Computed values

1. Ti substituting for Ru at the Σ3 (111)[1-10] symmetric tilt grain boundary in CsCl-type RuAl, 1.62 solute atoms per nm²: PBEsol + Landauer transport (remark: the same calculation in r2SCAN missed its lab check on pure metals' clean boundaries; may not be converged) ΔRA relative to the clean boundary 0.29 fΩ m², resistance-area product 1.78 fΩ m², average probability of electron reflection 71.1 %, specific Landauer conductance (per unit area) 0.3991 ×10¹⁵ S/m²
2. the aqueous oxidation of the Ge-Si bond of GeH(SiH3)2-SiH3 (a cluster model of SiGe) by peracetic acid, 3 further explicit waters, etchant at 1 mol/L, one-step oxidation: ωB97M-V/C-PCM//B3LYP-D4 (remark: this method missed its lab check) G(reactant complex) − G(separated reactants) at 25 °C 33.4 kJ mol⁻¹, Gibbs energy of the transition state relative to the separated reactants (Ge-O forms, Si-O forms, Ge-Si breaks, O-O breaks and H transfer, 25 °C) 130.8 kJ/mol, Gibbs free energy change from the separated reactants to the product complex at 25 °C -382.1 kJ mol⁻¹
3. a C dangling bond (backed by three Si) with added OH near the interface of SiO2 on the polar faces of 4H-SiC, 0.9 Å into the 4H-SiC from interface 2, the C face, (000-1), of 4H-SiC against SiO2: HSE06 hybrid DFT (remark: one site in one model; the site was built around H, so may be tight; a lower structure may be missing; not checked against measurements) BE relative to a free OH radical (positive = bound), charge state +1 initial and final 3.36 eV, BE relative to a free OH radical (positive = bound), charge state 0 initial and final 3.22 eV, binding energy (positive if bound) relative to a free OH radical (Fermi level at the VBM of 4H-SiC) 3.22 eV, binding energy (positive if bound) relative to a free OH radical (Fermi level at mid-gap of 4H-SiC) 3.22 eV, binding energy (positive if bound) relative to a free OH radical (Fermi level at the CBM of 4H-SiC) 1.92 eV
4. polar orthorhombic (Pca21) ZrO2 with N on 3.12% of the anion sites and compensating vacancies on 1.56% of the O sites, Zr32O61N2 simulation cell under stress-free conditions, homogeneous 180° switching with the roles of the ferroelectric and spacer layers reversed: DFT-LDA (remark: not checked against measurements) polarization switching barrier 49.5 meV per formula unit, energy offset of the reversed-polarization state from the starting state, without dopant migration 36.2 meV per formula unit, half of the polarisation reversal 2P_s along the c-axis 53.2 μC/cm2
5. hydroxylated α-quartz SiO2(0001) (9.7 geminal OH/nm²), N atom (in NH; bonded to H, and to O and Si of the surface) of reacted NH (turned into H2NO (with OH from the slab, on Si)), coverage = 0.70/nm2: PBEsol ΔSCF on r²SCAN+rVV10 geometries (remark: its lab check passed, but had no case like this; other products may be lower) BE(N 1s) relative to E_vac of the surface prior to adsorption (single-line experimental calibration) 405.77 eV
6. Si0.5Ge0.5(100)-(2×1), with one H on each dimer atom, reaction Si-H* + AlMe2(OiPr) → Si-AlMe(OiPr)* + CH4 (ligand exchange on a hydrogen-ended surface), 1.22 nm² cell: rev-vdW-DF2//r²SCAN+rVV10 (remark: not checked against measurements; one random arrangement of the alloy) adsorption energy before reaction, E(adsorbed) − E(separated) -0.52 eV, ΔE_rxn from the separated reactants to the separated products -0.82 eV, energy change from separated reactants to products still adsorbed on the surface -0.99 eV, desorption energy of the volatile product 0.17 eV
7. aqueous cleavage of the B-N bond of B(OH)2-NHB(NH2)2 (a cluster model of boron nitride) by water (helped by H3PO4), 3 additional explicit water molecules, 1 M etchant, associative mechanism: ωB97M-V/C-PCM//B3LYP-D4 (remark: this method missed its lab check) G(reactant complex) − G(separated reactants) at 25 °C -1.2 kJ mol⁻¹, G(TS1) − G(separated reactants) for B–O formation at 25 °C 45.4 kJ mol⁻¹, ΔG for forming the first intermediate, an adduct, from the separate reactants at 25 °C 32.9 kJ mol⁻¹, Gibbs free energy of the second intermediate (adduct) relative to the separated reactants at 25 °C 7.7 kJ mol⁻¹, relative Gibbs energy of TS3 (B-N scission, 25 °C, separated reactants = 0) 36.4 kJ mol⁻¹, Gibbs free energy change from the separated reactants to the product complex at 25 °C -12.8 kJ mol⁻¹
8. gas-phase reaction WCl5 + SiH(OSiH3)3 → WHCl4 + SiCl(OSiH3)3, second reactant: a molecular model of a hydride; surface modeled: silica: transition-state theory with Eckart tunneling on PW6B95-D3(BJ)//ωB97X-D3(BJ) (remark: not checked against measurements; strong spin-orbit coupling is left out) log10(k_∞/cm³ molecule⁻¹ s⁻¹) at 100 °C -20.8, log10(k_∞/cm³ molecule⁻¹ s⁻¹) at 200 °C -19.8, log10(k_∞/cm³ molecule⁻¹ s⁻¹) at 300 °C -19.1, log10(k_∞/cm³ molecule⁻¹ s⁻¹) at 400 °C -18.5
9. pristine tungsten (110) surface, one impact of a neutral 15 eV Ar atom, 0° off normal, aimed 0.1 Å from the uppermost W, initial line of flight 0.10 Å from top W and 1.48 Å from W at depth 2.1 Å, T_sub = 0 K, depth w.r.t. the uppermost host atom (+ below, − above): r²SCAN molecular dynamics (remark: one trajectory, not a mean) distance of the incident particle from the nearest target atom 51 fs into the simulation 2.55 angstrom, distance of the incident particle from the nearest target atom 61.7 fs into the simulation 3.44 angstrom, distance of the incident particle from the nearest target atom 72.2 fs into the simulation 4.26 angstrom
10. CoSi2(111) slab with one Mo atom substituted at the Co site 3.8 Å below its Si-terminated surface: BEEF-vdW on rescaled rev-vdW-DF2 geometries (remark: the same calculation in rev-vdW-DF2 missed its lab check on pure metals; the thin clean slab is slightly more stable with its upper planes slid; a whole plane shifted sideways, so it may depend on the slab's size) energy to replace one cobalt atom with molybdenum, using solid molybdenum and ferromagnetic solid cobalt as reservoirs 2.11 eV
11. single Mo atom adsorbed at an A-type, square-microfaceted step of Cu(111): RPBE (remark: the same calculation in r2SCAN+rVV10 missed its lab check on barriers; the adatom is metastable, as it's lower once it enters or rearranges the surface) E_a for hopping on the upper terrace 0.038 eV, activation energy for adatom hopping along the foot of the step 0.263 eV, step-descent barrier by hopping, from the upper step edge 0.586 eV, ESB for a descending hop (descent transition state relative to terrace transition state) 0.560 eV, activation energy for step descent via the exchange mechanism, starting at the upper edge 0.228 eV, Ehrlich-Schwoebel (ES) barrier, exchange mechanism, as descent saddle minus terrace saddle 0.202 eV
12. zinc-blende InAs (#216), substitutional Sb on the In site (SbIn), q = +2: r2SCAN meta-GGA shortest Sb–As distance around Sb (×4) 2.65 angstrom
13. isolated neutral Na–Lu atom pair, spin treatment: unrestricted, state: lowest found: scalar-relativistic LDA (remark: unlike r2SCAN's) net number of unpaired electrons at 3 Å 0.00
14. Ti3SiC2 (P63/mmc): TASK (remark: not checked against measurements) (ρ₀λ)_a, constant mean free path 15.3 ×10⁻¹⁶ Ω m², ρ₀λ product along c (constant mean free path approximation) 13.9 ×10⁻¹⁶ Ω m², product of bulk resistivity and electron mean free path, averaged over current directions, with constant mean free path 14.8 ×10⁻¹⁶ Ω m²
15. bare rutile SnO2(110), ordered monolayer of the phosphonic acid C18H39O3P (R-PO(OH)2 → RPO3H* + H*, R = octadecyl, H* on a surface anion), grafting density 3.11 molecules/nm², 2 per simulation cell: rev-vdW-DF2 (remark: this kind of calculation missed its lab check; sensitive to the slab's thickness; such tilts were far too large; a proton has passed between the heads, so the equation gives their average form) mean tilt angle θ of the tails relative to the surface normal 57 °
16. β-Si3N4, O–O complex (O_N–O_i), most stable configuration of each charge state: HSE06 hybrid DFT (remark: not checked against measurements) lowest of the three principal elastic dipole components, charge -3, Fermi level pinned to the VBM (positive = lattice dilation) -1.1 eV, intermediate principal component of the defect elastic dipole in charge state -3, Fermi energy at the valence-band maximum, positive for a defect that expands the host 5.0 eV, maximum principal elastic dipole, charge -3, E_F − E_VBM = 0 (positive for expansion) 21.0 eV
17. O_i in amorphous InGaZnO4 generated with a cooling rate of 270 K/ps, charge 0, as a peroxide ion, with O bonded to Zn at 1.94 Å, Zn at 1.98 Å, and O bonded to Zn at 1.93 Å, In at 2.15 Å: r2SCAN meta-GGA (remark: a learned potential made the glass) bond distance R_O–O 1.484 angstrom, highest defect-mode frequency in the harmonic, fixed-host approximation 896 cm^-1, ⟨q_Bader⟩ of those O atoms -0.70 e
18. ScF3(100) at its fivefold site, reaction Sc* + 3 F* + 3 SiI4(g) → Sc vacancy + ScI3(g) + 3 SiFI3(g) at a top Sc atom (originally bonded to 5 F), surface area of 1.62 nm² per cell: RPBE//r²SCAN+rVV10 (remark: r2SCAN+rVV10 missed its lab check on which materials etch; the vacancy's form may be peculiar to r2SCAN+rVV10) ΔE_rxn per atom removed (overall reaction) 3.96 eV
19. gas-phase reaction Ru(PhEt)(tBu-dad) → Ru(PhEt) + tBu-dad, PhEt: ethylbenzene, tBu-dad: 1,4-di-tert-butyl-1,4-diazabutadiene: PBE0-D3(BJ) R(Ru-N_LG) in the reactant, LG = leaving group 2.012 angstrom, total Wiberg-Mayer bond order to the leaving ligand 1.56, Σq_Bader over the atoms of the leaving ligand, reactant state -0.57 e, unrelaxed electronic dissociation energy 469 kJ mol⁻¹
20. surface reaction NiCl* + H* = Ni* + HCl* on the Ni/Si-terminated (111) facet of NiSi: rev-vdW-DF2 breaking Ni-Cl bond distance at the TS 4.55 angstrom, d(Cl–H) at the transition state for the incipient bond 1.62 angstrom, magnitude of the imaginary vibrational wavenumber at the saddle point, slab kept rigid 772 cm^-1, Q_ads^TS (Bader, net) -0.68 e, zero-point vibrational energy correction to the forward reaction barrier -0.11 eV
21. dissociation of adsorbed RuF into adsorbed Ru and F on Ru(0001) with 23.6 preadsorbed B atoms per nm², in-plane cell area 1.02 nm²: optB88-vdW//rev-vdW-DF2 (remark: this method puts whole depositions too far uphill; the surface itself rearranges; the layer rearranges into a lower form than its reference; the layer has a lower arrangement that the search missed; the search may have missed a lower arrangement of the layer) ΔE_rxn (species adsorbed separately) -0.60 eV
22. the gas-phase reaction GaH3 + HF → GaH2F + H2: transition-state theory on ωB97M(2)//PBE0-D3(BJ) (remark: not checked against measurements; the barrier from the reactants' complex may be much higher) log10 of the pseudo-first-order rate constant in s⁻¹ at 100 Pa of co-reactant and 200 °C 1.5, log10 of the pseudo-first-order rate constant in s⁻¹ at 100 Pa of co-reactant and 300 °C 1.9, log10 of the pseudo-first-order rate constant in s⁻¹ at 100 Pa of co-reactant and 400 °C 2.2
23. COH* dissociation to OH* + C* on δ-Ni2Si(100) (Ni termination, b < a < c setting): RPBE//rev-vdW-DF2 forward activation barrier from the adsorbed reactant 1.18 eV
24. B3 AlP, V_Al, defects of charge -3 at 1×10²⁰ cm⁻³, 300 K, single-mode relaxation time approximation, no scattering by free electrons or holes: HSE06 (partly with r²SCAN force constants) + T-matrix and Boltzmann transport (remark: the same calculation in r2SCAN missed its lab check on dopants that give free carriers; the defect's scattering is probably a little low; the change in the bonds probably reaches beyond the atoms calculated; a lower structure may have been missed; this charge state may not be the stable one) phonon frequency at 50% cumulative lattice thermal conductivity 2.1 THz, phonon mean-free-path threshold below which 50% of heat conduction occurs 290 nm
25. H-terminated In0.5Ga0.5P(001)-(2×2), reaction Ga(CH3)3(g) + H* → Ga(CH3)2* + CH4(g) (exchange with a surface group; the molecule's C atom bonds to the surface group's H atom, and the rest of the molecule stays on the surface) at a surface P atom, 1.28 nm² periodic cell with one H atom on every dimer: HSE06-D3(BJ)//r²SCAN+rVV10 (remark: not checked against measurements; one random arrangement of the alloy) adsorption energy before reaction, E(adsorbed) − E(separated) -1.15 eV, ΔE_rxn from the separated reactants to the separated products -1.21 eV, energy change from separated reactants to products still adsorbed on the surface -1.43 eV, desorption energy of the volatile product 0.22 eV
26. initially bare Pt(110), after adsorbing 2.3 Cl per nm², 0.87 nm² cell: r²SCAN+rVV10 (remark: its electronic state is in doubt; r2SCAN+rVV10's magnetism here may be an artefact) total number of ruptured back bonds in the cell 0.0
27. isolated neutral H–La atom pair, lowest-energy electronic state found: scalar-relativistic r²SCAN ΔE from the lowest to the next-lowest electronic configuration found at R = 0.05 Å 0.04 eV, ΔE from the lowest to the next-lowest electronic configuration found at R = 0.07 Å 0.04 eV, ΔE from the lowest to the next-lowest electronic configuration found at R = 0.125 Å 0.16 eV, ΔE from the lowest to the next-lowest electronic configuration found at R = 0.15 Å 0.35 eV, ΔE from the lowest to the next-lowest electronic configuration found at R = 0.2 Å 0.40 eV, ΔE from the lowest to the next-lowest electronic configuration found at R = 0.25 Å 0.43 eV
28. SiF3_ad → SiF2_ad + F_ad on TiSi2(021) (C49 phase, Si termination, axes b > c > a): optB88-vdW//rev-vdW-DF2 (remark: the same calculation in rev-vdW-DF2 missed its lab check) forward activation barrier from the adsorbed reactant 0.79 eV
29. amorphous MoO3, OH coverage 4.1 nm⁻² (native MoOx model), reaction [C4H9O3P]H* + HfCl4 → [C4H9O3P]HfCl3* + HCl at a full inhibitor layer of butylphosphonic acid (bound by BuPO3H2 + OH* → PC4H10O3* + H2O; 3.4 per nm²), less one molecule per cell,, A = 1.46 nm² per cell: r²SCAN+rVV10 (remark: not checked against measurements; a structure isn't fully relaxed; from a constrained structure, not a true saddle; one patch of a glass that a learned potential made; the reference layer relaxed to a lower form) TS energy relative to separated reactants -0.84 eV, activation barrier from the adsorbed state 0.52 eV
30. an isolated pair of neutral Mn and Ir atoms, lowest electronic state found, classical scattering by the repulsive part of the potential, by centre-of-mass energy: scalar-relativistic ωB97M-V (remark: not checked against measurements) elastic momentum-transfer cross section Q_m at 100 eV 4.01 Å², elastic momentum-transfer cross section Q_m at 300 eV 2.66 Å², elastic momentum-transfer cross section Q_m at 1000 eV 1.56 Å², elastic momentum-transfer cross section Q_m at 3000 eV 0.865 Å²
31. formerly bare AlN(10-10) after exchanging 1.1 N per nm² for Cl at 3 Cl per N, reaction N(surface) + 3 HCl(g) → 3 Cl(surface) + NH3(g), surface area of 0.93 nm² per cell: RPBE//r²SCAN+rVV10 (remark: not checked against measurements) avg. reaction energy, zero to current coverage -4.29 eV
32. the gas-phase dissociative electron attachment e⁻ + AlH2(nPr) → AlH(nPr) + H⁻: r²SCAN-D4//ωB97X-D3(BJ) (remark: not checked against measurements) thermochemical threshold at 0 K 2.73 eV